DFT results

Formula, Case, Functional, Remark, "Shift of the centroid of the O K-edge absorption (relative to the same atom without the defect, mean over 16 sites) [eV]", "Shift of the centroid of the O K-edge absorption (relative to the same atom without the defect, lowest of 16 sites) [eV]", "Shift of the centroid of the O K-edge absorption (relative to the same atom without the defect, highest of 16 sites) [eV]", Scatter (1σ) of the shift of the centroid of the O K-edge absorption (over 16 sites) [eV]
low-density a-InGaZnO₄ (ρ = 5.53 g/cm³), O atom (of those within 4 Å) whose 1s level changes most at an O vacancy (charge +2), r2SCAN with a full core hole, such values missed their lab check; a learned potential made the glass; some sites include a lasting rearrangement of the glass, -0.09, -0.41, 0.56, 0.22